Compound; Case; Method; Remark; ETS − E(lowest state of the molecule beside the bond) [eV]
a-SiCN:H with 39 at.% H (modeled as Si36N22C28H54); reaction Si-N + HCl → Si-Cl + H-N of one molecule with one Si-N bond, avg. over 3 typical bond sites; r²SCAN+rVV10; "barely checked against measurements; the glass is a bond-switching model; probably about 0.2 eV too low, to judge by coupled cluster on molecules; many such bonds gave no path; at some sites a higher saddle may lie on the way; at some sites the molecule is no longer intact at the start"; 1.04